Computed values

With DD-PBE0 on HSE06 geometries, we obtain for Mg on Si's site next to P on C's site in 4H-SiC in P63mc (4H polytype, charge +2, spin 3/2, on the quasi-cubic site of C and the quasi-cubic site of Si, about C3v symmetry, nucleus: C with 4 Si at 1.85 to 1.89 Å, 2.97 Å from the atom with the most spin, mean of 6 alike) a carbon-13 contact hyperfine coupling of 1.02 MHz, an anisotropic ¹³C HFC A_aniso (A∥ = A_iso + 2A_aniso) of 0.88 MHz and a spin-up minus spin-down electron count in the atom's Voronoi cell of 0.022 electrons. Calculations on magnesium at a substitutional site paired with a carbon self-interstitial in C in Fd-3m (charge -1, spin 1/2, about Cs symmetry, nucleus: C with 4 C at 1.46 to 1.59 Å, 2.22 Å from the atom with the most spin, mean of 2 alike) with PBEsol on HSE06 geometries yield a carbon-13 contact hyperfine coupling of 63.9 MHz, an anisotropic ¹³C HFC A_aniso (A∥ = A_iso + 2A_aniso) of 5.50 MHz and a spin-up minus spin-down electron count in the atom's Voronoi cell of 0.042 electrons.